Simulation summary

Crystal & Symmetry & System & Functional & Remark & Result \\
\hline
baddeleyite (ZrO$_{2}$) & - & gallium–titanium defect pair (GaZr–TiZr), charge 0, spin 1/2, about C1 symmetry, nucleus: O with 1 Ti at 1.96 Å and 1 Zr at 2.15 Å, with the most spin & HSE06 & a lower, rearranged state exists & ¹⁷O hyperfine coupling (A$_{xx}$ + A$_{yy}$ + A$_{zz}$)/3 -49.2 MHz; anisotropic part b of the ¹⁷O hyperfine interaction (A∥ = a$_{iso}$ + 2b) -124 MHz; oxygen-17 quadrupole coupling constant (QCC) -13.7 MHz; EFG asymmetry parameter η 0.40; N↑ − N↓ in the atom's Voronoi cell 0.819 electrons; N$_{s}$↑ − N$_{s}$↓ in the atom's PAW sphere 0.012 electrons \\
Mo(110) with no preadsorbed species & - & band of the rock of CH3 bonded to C (mixed with the bend of CH bonded to two C and N; C-C stretch of CH3 bonded to C; the 2nd highest in wavenumber of 8 such; 4 modes per cell) at the reacting site after the step SiH3(NiPr2) → SiH3* + NiPr2*, 1.1 nm² supercell & PBEsol & not checked against measurements; the product may have lower forms & I$_{IR}$ per cell (E ⊥ surface) 0.2 km/mol \\
amorphous InGaZnO_x (In/Ga/Zn molar ratio 3/2/1) & - & O atom (neighbours Ga at 1.92 Å (which has 4 O), Ga at 1.96 Å (4 O), Ga at 1.97 Å (4 O), In at 2.45 Å (6 O); 2.22 Å from the defect) at an O vacancy (charge +2; the missing O was bonded to 1 In and 2 Ga; nearest metals Ga at 1.9 Å, Ga at 2.1 Å, In at 2.1 Å, In at 3.3 Å and Ga at 3.5 Å) & LAK on r²SCAN geometries & such values missed their lab check; a learned potential made the glass; includes a lasting rearrangement of the glass & ¹⁷O C_Q 2.85 MHz; EFG asymmetry parameter η 0.21 \\
cluster of 3 Rh atoms on a single layer of 1T-PtSe$_{2}$ & - & putative global minimum, unreacted with the surface & PBEsol & the same calculation in r2SCAN+rVV10 missed its lab check; rests on an intact structure that is metastable against reacting with the surface; the flat form isn't level & energy gain per atom on clustering of isolated adatoms (positive if clustering is favourable) 0.37 eV \\
reaction Rh(C2H4)2(acac)* → Rh(C2H4)2* + acac* on Rh(211) precovered with 11.2 H per nm² & - & 1.78 nm² cell, acac: acetylacetonate & optB88-vdW//rev-vdW-DF2 & the same calculation in rev-vdW-DF2 missed its lab check on clean surfaces' barriers & activation barrier relative to the adsorbed reactant 0.46 eV; saddle-point energy with respect to the gaseous reactant -1.51 eV; change in transition-state energy from the clean surface, with both energies relative to the gas 0.89 eV \\
stibnite Sb$_{2}$S$_{3}$ & - & carbon replacing antimony (CSb), at the 4c position, 5 × S at ⟨d⟩ = 2.70 Å & HSE06 & a charge may not be stable; not checked against measurements & emission FWHM at room temperature for hole capture in charge state -1 0.33 eV \\
single layer of WS$_{2}$ & - & one impact of a neutral 25 eV H atom, normally incident, impact parameters 0.49 Å (S, at the top) and 1.42 Å (W, 1.6 Å below the top), 0 K, depth zero at the highest host atom, positive inward, negative outward & r²SCAN molecular dynamics & the pseudopotentials make the closest collision's repulsion too low; one trajectory, not a mean & slab KE at t = 0.1 fs 0.00 eV; slab KE at t = 1 fs 0.00 eV; slab KE at t = 2 fs 0.00 eV; slab KE at t = 2.9 fs 0.00 eV; slab KE at t = 4.1 fs 0.55 eV; slab KE at t = 5.2 fs 1.11 eV \\
W2C & P-31m & Os migration by the interstitial mechanism & r2SCAN & not checked against measurements & E$_{m}$ in the (001) plane 0.52 eV; 3D migration barrier 1.57 eV; formation energy of the highest transition state for Os migration, referenced to bulk Os 6.62 eV \\
MgO & No. 225 & gallium–vacancy defect pair (GaMg–VMg), charge +1, spin 1, about C2v symmetry, nucleus: Mg with 6 O at 2.01 to 2.23 Å, 2.23 Å from the atom with the most spin, mean of 2 alike & DD-PBE0 on HSE06 geometries & the isotropic part lacks core polarization & isotropic HFCC of magnesium-25 2.52 MHz; b(²⁵Mg) = (A∥ − a)/2 -0.48 MHz \\
clean InP (110) facet & - & reaction Te (adatom) + P (top layer) → Te (top layer) + P (adatom) (an adatom's exchange into the top layer), surface cell area 1.47 nm² & r²SCAN+rVV10 & not checked against measurements & ΔE$_{rxn}$ 0.29 eV \\
Ge(100)-(2×1) bearing one H and one SH per dimer, with the SH groups lined up along one side of the row & - & etch step (*Ge)2(*GeH)Ge(SH) + H2O(g) → (*Ge)2Ge(OH)(SH) + *GeH2 (H2O breaking the Ge-Ge dimer bond), site Ge, bonds at the start: S 2.26 Å, Ge 2.45 Å, Ge 2.46 Å, Ge 2.50 Å, 1.28 nm² cell & transition-state theory on ωB97M-V//r²SCAN+rVV10 & r2SCAN+rVV10 missed its lab check on barriers & log10 r (r in s⁻¹ per free site) from the gas phase at 1 Torr, 25 °C -15.8; log10 r (r in s⁻¹ per free site) from the gas phase at 1 Torr, 250 °C -8.2; log10 r (r in s⁻¹ per free site) from the gas phase at 1 Torr, 600 °C -4.1; log10 of the rate constant (s⁻¹) from the adsorbed state at 25 °C -11.0; log10 of the rate constant (s⁻¹) from the adsorbed state at 250 °C -1.3; log10 of the rate constant (s⁻¹) from the adsorbed state at 600 °C 3.8 \\
excess carbon atom in a-TiSi & - & neglecting quantum-mechanical tunneling, mean for the set of cells & r²SCAN + harmonic transition-state theory & not checked against measurements; a site's energy may be too low, if the glass itself settled; a most stable site has a host atom moved to another place, and a lower one may have been missed; for H in metallic glasses such barriers are mostly above the measured ones; a learned potential made the glass; may be off by several orders of magnitude & base-10 logarithm of the diffusivity in m²/s at 25 °C -45.3 \\
unsupported 6-cation-layer (111) slab cleaved from ferroelectric o-ZrO$_{2}$ (Pca21) & - & polar axis ∥ c, per 1×2 cell of 92 Å²: 2 OH⁻ on the positive face, 2 H⁺ on the negative face, 2 Y-for-Zr substitutions, 1 O vacancy, with Y in the surface cation layer at the negative end of the polarization & r²SCAN+rVV10 & not checked against measurements; includes a lasting rearrangement of the host & average change in bond vectors upon doping, cation layer 1 counted from the polarization-positive face 0.00 Å; average change in bond vectors upon doping, cation layer 2 counted from the polarization-positive face 0.00 Å; average change in bond vectors upon doping, cation layer 3 counted from the polarization-positive face 0.01 Å; average change in bond vectors upon doping, cation layer 4 counted from the polarization-positive face 0.02 Å; average change in bond vectors upon doping, cation layer 5 counted from the polarization-positive face 0.10 Å; average change in bond vectors upon doping, cation layer 6 counted from the polarization-positive face 0.41 Å \\
CH$_{3}$OH adsorbed on the (111) face of iridium after preadsorption of 1.9 C5H4CH3 groups per nm² & - & 1.61 nm² surface supercell & optB88-vdW//rev-vdW-DF2 & the same calculation in rev-vdW-DF2 missed its lab check on clean surfaces & adsorbate binding energy (negative = attractive) -0.62 eV \\
near-interface V_O–F complex for SiO$_{2}$ on strain-relaxed Si$_{0.5}$Ge$_{0.5}$(001) & - & 0.0 angstroms inside the SiO$_{2}$ (amorphous) from interface 1 & r2SCAN & one site in one model; its depth differs with its charge; not checked against measurements & binding energy (bound if positive) versus interstitial F at a depth of 8.8 Å in Si$_{0.5}$Ge$_{0.5}$, Fermi energy at mid-gap of Si$_{0.5}$Ge$_{0.5}$ 1.01 eV; fluorine binding energy (> 0 if bound) relative to the interstitial 8.8 Å within Si$_{0.5}$Ge$_{0.5}$, E$_{F}$ at the CBM of Si$_{0.5}$Ge$_{0.5}$ 1.00 eV \\
intermediate in the aqueous cleavage of the Si-Si bond of SiF3-SiH2PH2 (a cluster model of phosphorus-doped silicon) by HF & - & 3 further explicit waters, etchant at 1 mol/L, associative path; at this point: adduct & ωB97M-V/SMD//B3LYP-D4 & - & Si–Si(leaving group) Wiberg bond index 0.83; IAO net charge q(Si) of the central atom 1.68 e; intrinsic atomic orbital (IAO) charge of the departing silicon 0.25 e; Wiberg bond order of the new Si–O bond 0.32 \\